Calculated properties

DFT (r2SCAN) gives NiPd4Au (Pmmm) a spectral reflectance R(λ) at 450 nm of 60 %, a spectral reflectance R(λ) at 550 nm of 64 %, a spectral reflectance R(λ) at 633 nm of 67 % and a spectral reflectance R(λ) at 650 nm of 67 %.